Computed values

ScMn₂ in P6₃/mmc, at the lattice parameters of TaMn₂; DFT (LDA); electronic DOS in a window of about ±0.4 eV centered on the Fermi energy: 1.087 states/eV per atom
CdZnGa₄O₈ in F4̄3m; DFT (PBEsol); electron effective mass: 0.21 m_0
willemite-II Si₃N₄, uniaxial strain ε = +1.5% along [001]; MACE-MPA-0 (machine-learned potential); elastic strain energy: 1.701 meV atom⁻¹; uniaxial stress σ (positive in tension): 3.759 GPa
cubic LaAlO₃, +1% equibiaxial strain in (001); optB86b-vdW (remark: without LO-TO splitting); highest phonon wavenumber at q = 0 (without LO–TO splitting): 692 1/cm
Fe3Co3Pt2 in Pmmm; DFT (PBEsol); electronic DOS in a window of about ±0.2 eV centered on the Fermi energy: 0.983 states/eV per atom; degree of spin polarisation around EF: -55.67 %; largest local magnetic moment (spin contribution): 2.785 μ_B
Al₇As₄Sb₃ in R3m, +0.5% equibiaxial strain in (0001); DFT (LDA); electron effective mass: 0.11 m_0
VW₃Ge₂Si₆ in Cm, -2% equibiaxial strain in (100); DFT (PBEsol); volume: 13.2 Å3/atom
SnSiO₄ in Cmmm, at the lattice parameters of SnGeO₄; DFT (PBE); lowest zone-center optical phonon frequency (negative if imaginary): 149.0 1/cm